{"compound": "CuO", "space_group": "P-1", "system": "(001) surface", "method": "r²SCAN+U+rVV10", "ionization potential [eV]": 5.50, "lab value": "CuO (C2/c): ionisation energy = 5.34 eV (photoemission threshold)"}
{"compound": "LiRhCdSn", "space_group": "R-3m", "method": "r²SCAN+rVV10", "calculated band-gap energy [eV]": 0.00}
{"compound": "RbGaC9Te2", "space_group": "P21/c", "method": "r²SCAN+rVV10", "atomic volume [A^3/atom]": 18.9}
{"compound": "CuGaAl", "space_group": "R-3m", "method": "r²SCAN", "bulk modulus K [GPa]": 102}